Within RPBE on r²SCAN geometries, Nb incorporated on the Ni sublattice (NbNi) in nickel monosilicide (Pnma) (remark: not checked against measurements) is found to have a dissolution energy of Nb with elemental bulk Nb and Ni as reference states of 1.65 eV.

Within PBEsol on r²SCAN geometries, Fe incorporated on the Ta sublattice (FeTa) in ditantalum nitride (P-31m) (element-rich limits at μi = μi(pure element) or where a vacancy formation energy reaches zero, other compounds neglected) (remark: not checked against measurements) is found to have a solution energy of Fe under Ta-rich conditions, relative to bulk Fe of 2.10 eV and a solution energy of Fe under N-rich conditions, relative to bulk Fe of 0.52 eV.

Cd incorporated on the C sublattice (CdC) in tantalum carbide (Fm-3m) (element-rich limits at μi = μi(pure element) or where a vacancy formation energy reaches zero, other compounds neglected) was studied in RPBE on r²SCAN geometries (remark: not checked against measurements), where its solution energy of Cd under Ta-rich conditions, relative to bulk Cd equals 7.06 eV and its solution energy of Cd under C-rich conditions, relative to bulk Cd equals 7.47 eV.

Cd incorporated on the Al sublattice (CdAl) in Ni2Al3 (P-3m1) (lowest-energy inequivalent site) was studied in optB86b-vdW on r²SCAN geometries (remark: not checked against measurements), where its dissolution energy of Cd with elemental bulk Cd and Al as reference states equals 1.42 eV.

an excess Ni atom in non-crystalline TiO2 (charge state +3, EF at midgap, averaged over the lowest-energy site of each cell) was studied in r²SCAN+rVV10 on r²SCAN geometries (remark: not checked against measurements; a learned potential made the glass), where its dissolution energy relative to bulk Ni equals -1.08 eV and its incorporation energy relative to an isolated Ni atom equals -5.93 eV.

Within r²SCAN, Re incorporated on the W sublattice (ReW) in tungsten carbide (P-6m2) (element-rich limits at μi = μi(pure element) or where a vacancy formation energy reaches zero, other compounds neglected) (remark: not checked against measurements) is found to have a solution energy of Re under W-rich conditions, relative to bulk Re of 0.07 eV and a solution energy of Re under C-rich conditions, relative to bulk Re of -0.39 eV.

Within r²SCAN, Be incorporated on the Ta sublattice (BeTa) in Ta4N5 (I4/m) (element-rich limits at μi = μi(pure element) or where a vacancy formation energy reaches zero, other compounds neglected) (remark: not checked against measurements) is found to have a solution energy of Be under Ta-rich conditions, relative to bulk Be of 1.17 eV and a solution energy of Be under N-rich conditions, relative to bulk Be of -0.79 eV.

Within optB86b-vdW on r²SCAN geometries, K on Si's site in Ni2Si (Pnma) (remark: not checked against measurements) is found to have a dissolution energy of K with elemental bulk K and Si as reference states of 5.58 eV.

Zr incorporated on the Ti sublattice (ZrTi) in titanium disilicide (Cmcm) was studied in PBEsol on r²SCAN geometries (remark: not checked against measurements), where its dissolution energy of Zr with elemental bulk Zr and Ti as reference states equals 0.06 eV.

One triplet O2 molecule in amorphous phase of La2Si2O7 (at the minimum-energy site of one simulation cell, centre 2.81 Å from the closest atom of the guest-free glass, closest contact O···O = 2.65 Å) was studied in PBE0-D3(BJ) on r²SCAN+rVV10 geometries (remark: not checked against measurements; a learned potential made the glass; the search can miss sites where the gas takes an electron or reacts), where its solution energy (relative to the free gas, negative if bound) equals -0.05 eV.

Within PBEsol on r²SCAN geometries, Bi incorporated on the Si sublattice (BiSi) in titanium monosilicide (Pnma) (remark: not checked against measurements) is found to have a dissolution energy of Bi with elemental bulk Bi and Si as reference states of 3.32 eV.

an extra Pd atom in amorphous HfO2 (charge -1, Fermi level at mid-gap, mean over cells' lowest sites) was studied in DD-PBE0 on r²SCAN geometries (remark: not checked against measurements; a learned potential made the glass; an electronic state is unsure; the glass settled further in some cells), where its incorporation energy relative to an isolated Pd atom equals 0.28 eV.

Within r²SCAN, Cd incorporated on the C sublattice (CdC) in tantalum hemicarbide (P-3m1) (element-rich limits at μi = μi(pure element) or where a vacancy formation energy reaches zero, other compounds neglected) (remark: not checked against measurements) is found to have a solution energy of Cd under Ta-rich conditions, relative to bulk Cd of 7.64 eV and a solution energy of Cd under C-rich conditions, relative to bulk Cd of 9.83 eV.

Ge incorporated on the Al sublattice (GeAl) in Mo3Al (Pm-3n) (element-rich limits at μi = μi(pure element) or where a vacancy formation energy reaches zero, other compounds neglected) was studied in optB86b-vdW on r²SCAN geometries (remark: not checked against measurements), where its solution energy of Ge under Mo-rich conditions, relative to bulk Ge equals -0.69 eV and its solution energy of Ge under Al-rich conditions, relative to bulk Ge equals 0.22 eV.

N trapped at a vacancy of Al in Ti2AlC (P6_3/mmc) (N neighboring 2 Al and 2 Ti, vacancy creation included, reference states: N2(g) for added N, elemental aluminum for removed Al) was studied in RPBE on rescaled r²SCAN geometries (remark: not checked against measurements), where its solution energy without ZPE correction equals 1.78 eV and its solution energy including r2SCAN zero-point energy equals 1.79 eV.

Within r²SCAN+rVV10 on rescaled r²SCAN geometries, B trapped at a vacancy of V in vanadium aluminum carbide (P6_3/mmc) (B uptake from B2H6 with H2 evolution, at a site bordered by 3 C, counting the cost of creating the vacancy by moving one V to its elemental phase) (remark: not checked against measurements) is found to have a solution energy without ZPE correction of 3.83 eV and a solution energy including r2SCAN zero-point energy of 3.50 eV.